{"formula": "reaction TiCpCl* → Ti(Cp)* + Cl* on Al-terminated Al3Ti(110)", "xc": "harmonic transition-state theory on RPBE//rev-vdW-DF2", "base-10 logarithm of the forward reaction rate constant in s⁻¹ at 200 °C": 10.0, "base-10 logarithm of the forward reaction rate constant in s⁻¹ at 300 °C": 10.5, "base-10 logarithm of the forward reaction rate constant in s⁻¹ at 400 °C": 10.9, "300 °C reverse rate constant per site at unit coverages, log10(k/s⁻¹)": 9.0}